Calculated properties

Na₂O₂ (Immm) by HSE06 hybrid DFT → computed band gap 3.94 eV
NaCuNb2S4 (P-6m2) by r2SCAN meta-GGA → computed band gap 0.00 eV
AuCl₂FPb (Cmme) by HSE06 hybrid DFT → computed band gap 2.76 eV
K2NaInF6 (Fm-3m) by PBE0 → computed band gap 8.42 eV